lutetium orthotantalate [Cmcm, no. 63] by DFT-PBE → calculated smallest direct gap 4.39 eV